r²SCAN+rVV10 gives an unsupported (001) nanosheet comprising 2 cationic layers of orthorhombic Pca21-HfO₂ (polar axis along c, 2 × (O → 2 F) per face per 26 Å² cell, face polarity as cut) (remark: not checked against measurements; the film left that phase as it relaxed, and what it became depends on the search) a spacing between cation layers 1 and 2 (counted from the polarization's positive face) of 2.803 Å.

r²SCAN+rVV10 gives a freestanding ZrO₂ membrane with (100) faces and 6 cation layers, derived from the monoclinic P21/c polymorph (HF adsorbed on both faces, 2 per 28 Å² on each) (remark: not checked against measurements) a spacing between cation layers 1 and 2 (counted from the surface, mean of both faces) of 2.268 Å, a spacing between cation layers 2 and 3 (counted from the surface, mean of both faces) of 2.801 Å and a spacing between cation layers 3 and 4 (counted from the surface, mean of both faces) of 2.264 Å.